Formula  Space group  System  Theory  Remark  Result
adsorbed SiF2N(CH3)2 on the Ru/Si-terminated (110) surface of CsCl-type RuSi  -  -  rev-vdW-DF2  this method missed its lab check  formation energy (against CH4(g), NH3(g), SiH4(g), HF(g) and H2(g)) -2.81 eV
O_i in amorphous In2O3  -  at a site where it rests at charge 0 as a peroxide ion, with O bonded to In at 2.17 Å, In at 2.46 Å, In at 2.46 Å, and O bonded to In at 2.12 Å, In at 2.22 Å, Fermi level at the conduction band minimum, against ½O2  r²SCAN  a learned potential made the glass; not checked against measurements, and a related check on crystals missed; a single hole may be bound too weakly; one site in one model; includes a lasting rearrangement of the glass  formation energy (charge -1) 0.57 eV
O-site F dopant in amorphous InGaZnO (In/Ga/Zn = 1/1/2)  -  mean over sites, Fermi level at the conduction band minimum, against ½F2 and ½O2  HSE06  a learned potential made the glass; not checked against measurements  formation energy (charge +1) -0.65 eV
SiClF2 adsorbate on the silicon-terminated (112) face of tetragonal-phase MoSi2  -  -  r2SCAN+rVV10//rev-vdW-DF2  the same calculation in rev-vdW-DF2 missed its lab check; some starts fell apart, so it may be short-lived  formation energy (against HF(g), SiH4(g), HCl(g) and H2(g)) -4.49 eV
cyclo-CH(O)CHCH2CH2CHCH_ads at the Ir(111) surface  -  -  rev-vdW-DF2  this method missed its lab check  formation energy (against H2O(g), CH4(g) and H2(g)) 5.02 eV
CHC adsorbed on Rh(111) already carrying 7.9 O adatoms per square nanometre  -  1.01 nm² cell  rev-vdW-DF2  this method missed its lab check on clean surfaces; the layer rearranges into a higher form than its reference, and a lower one may exist; the search may have missed a lower arrangement of the layer  formation energy (against CH4(g) and H2(g)) 3.79 eV; change in adsorption energy from the clean surface (positive if weaker) 1.35 eV
O interstitial in amorphous InGaZnO4 (cooling rate 3 K/ps)  -  at a site where it rests at charge 0 as a peroxide ion, with O bonded to Ga at 2.04 Å, Zn at 2.13 Å, In at 2.27 Å, and O bonded to In at 2.16 Å, In at 2.20 Å, Fermi level at the conduction band minimum, against ½O2  DD-PBE0  a learned potential made the glass; not checked against measurements, and a related check on crystals missed; one site in one model  formation energy (charge -2) -1.69 eV
CH3C(C)CH3/β-Mo2N(001) (mixed Mo/N termination)  -  -  optB88-vdW//rev-vdW-DF2  the same calculation in rev-vdW-DF2 missed its lab check  formation energy (against CH4(g) and H2(g)) 2.31 eV
F on O's site in amorphous In-Ga-Zn oxide (In:Ga:Zn = 2:3:1)  -  at an O site originally bonded to Ga at 1.87 Å, Ga at 2.04 Å, In at 2.26 Å, In at 2.41 Å, Fermi level at the conduction band minimum, against ½F2 and ½O2  DD-PBE0  a learned potential made the glass; not checked against measurements; one site in one model; may include the glass's own relaxation  formation energy (charge +1) -0.23 eV; formation energy (charge -1) 0.66 eV
O-site N dopant in amorphous InGaZnO (In/Ga/Zn = 4/1/1)  -  at an O site originally bonded to In at 2.14 Å, In at 2.18 Å, In at 2.24 Å, In at 2.40 Å, Fermi level at the conduction band minimum, against ½N2 and ½O2  r²SCAN  a learned potential made the glass; not checked against measurements, and a related check on crystals missed; one site in one model  formation energy (charge +1) 5.40 eV; formation energy (charge -1) 4.44 eV
adsorbed OH on the Ni-terminated (100) surface of δ-Ni2Si (axis convention b < a < c)  -  -  RPBE//rev-vdW-DF2  the same calculation in rev-vdW-DF2 missed its lab check  formation energy (against H2O(g) and H2(g)) -0.26 eV
BBB adsorbed on Al-terminated Al3Ti(110)  -  -  rev-vdW-DF2  this method missed its lab check; the surface itself rearranges  formation energy (against BH3(g) and H2(g)) -1.94 eV
Cl on O's site in amorphous In-Ga-Zn oxide (In:Ga:Zn = 5:1:6)  -  at an O site originally bonded to Ga at 1.84 Å, In at 2.06 Å, In at 2.16 Å, Fermi level at the conduction band minimum, against ½Cl2 and ½O2  HISS  a learned potential made the glass; not checked against measurements; one site in one model  formation energy (charge +1) 2.35 eV
CH3C(C)O adsorbed on the Co (0001) facet  -  -  rev-vdW-DF2  this method missed its lab check  formation energy (against CH4(g), H2O(g) and H2(g)) 3.24 eV
hydrogen adatom on carbon-precovered molybdenum (110) (5.3 × 10¹⁴ C atoms/cm²)  -  1.12 nm² cell  RPBE//rev-vdW-DF2  the same calculation in rev-vdW-DF2 missed its lab check on clean surfaces; the surface itself rearranges; the layer rearranges into a lower form than its reference  formation energy (against H2(g)) -0.72 eV; change in adsorption energy from the clean surface (positive if weaker) -0.14 eV
CCCCC adsorbed on Ni/Si-terminated NiSi(111)  -  -  RPBE//rev-vdW-DF2  the same calculation in rev-vdW-DF2 missed its lab check; the surface itself rearranges  formation energy (against CH4(g) and H2(g)) 10.86 eV
an O vacancy near the interface of amorphous HfO2 on amorphous In3GaZn2O8  -  2.8 Å into the amorphous In3GaZn2O8 from interface 2, at a site bonded to 3 In + 1 Zn, Fermi level at the VBM of amorphous In3GaZn2O8, against O2 molecules  r²SCAN  one site in one model; a lower structure may be missing; not checked against measurements  formation energy (charge +2) 1.51 eV
Cu  Fm-3m, #225  single vacancy  PBEsol  the same calculation in r2SCAN missed its lab check on diffusion in compounds, but not in pure metals  formation energy 1.25 eV
O-site Cl dopant in amorphous InGaZnO (In/Ga/Zn = 1/1/4)  -  at an O site originally bonded to Zn at 1.91 Å, Zn at 1.92 Å, In at 2.08 Å, Fermi level at the conduction band minimum, against ½Cl2 and ½O2  r²SCAN  a learned potential made the glass; not checked against measurements; one site in one model  formation energy (charge +1) 0.55 eV
AlH(iPr-amd) adsorbed on Al/Co-terminated CoAl(110)  -  iPr-amd: N,N'-diisopropylacetamidinate  r2SCAN+rVV10//rev-vdW-DF2  the same calculation in rev-vdW-DF2 missed its lab check; the slab's lower magnetic state isn't used  formation energy (against Al(s), CH4(g), NH3(g) and H2(g)) 3.53 eV
vacant O site near the interface of SiO2 on Si3N4  -  4.1 Å into the amorphous SiO2 from interface 2, at a site bonded to 2 Si, Fermi level at the VBM of amorphous Si3N4, against O2 molecules  r²SCAN  one site in one model; not checked against measurements  formation energy (charge +1) 5.26 eV; formation energy (charge 0) 6.65 eV
Al(CH3)2Cp adsorbed on Al/Ir-terminated IrAl(110)  -  -  optB88-vdW//rev-vdW-DF2  the same calculation in rev-vdW-DF2 missed its lab check  formation energy (against Al(CH3)2Cp(g)) -2.75 eV; formation energy (against Al(s), CH4(g) and H2(g)) 4.09 eV
interstitial H defect in the near-interface region of an amorphous HfO2/monolayer WSe2 stack  -  0.4 Å into the monolayer WSe2 from interface 1, bonded to 1 O at charge +1, bonded to 1 Hf at charge -1, Fermi level at the VBM of monolayer WSe2, against H2 molecules  HISS  one site in one model; its depth differs with its charge; not checked against measurements  formation energy (charge +1) -0.87 eV; formation energy (charge -1) 1.91 eV
oxygen vacancy near the a-La2O3/a-HfO2 interface  -  3.5 Å into the amorphous La2O3 from interface 2, at a site bonded to 4 La, Fermi level at the VBM of amorphous La2O3, against O2 molecules  HSE06  one site in one model; not checked against measurements  formation energy (charge +1) 2.40 eV